DFT results

- Be₄Te₃Se (P-43m, No. 215), temperature: 300, bands: hse06, carriers: electrons, doping: 19: AMSET without the carriers' screening of phonons (r2SCAN's bands fitted to HSE06's, with spin-orbit coupling) AMSET thermopower at n = 10¹⁹ cm⁻³ and T = 300 K -251 μV/K, AMSET-calculated power factor (PF) at room temperature, maximised over electron concentration 14.3 μW/(cm K²), AMSET-calculated best-axis power factor (PF) at room temperature, maximized over electron concentration 14.3 μW/(cm K²), AMSET n-type PF_best/PF_worst at room temperature and the optimal doping for the best axis 1.0, zT_max (n-type, 300 K, assumed κ_lat) 0.33
- CuGa₃P₂Se₂ (P-4m2, No. 115), temperature: 300, bands: hse06, carriers: electrons, doping: 19: AMSET (r2SCAN's bands fitted to HSE06's, with spin-orbit coupling) AMSET thermopower at n = 10¹⁹ cm⁻³ and T = 300 K -165 μV/K, AMSET-calculated power factor (PF) at room temperature, maximised over electron concentration 24.6 μW/(cm K²), AMSET-calculated best-axis power factor (PF) at room temperature, maximized over electron concentration 26.2 μW/(cm K²), AMSET n-type PF_best/PF_worst at room temperature and the optimal doping for the best axis 1.2, zT_max (n-type, 300 K, assumed κ_lat) 0.46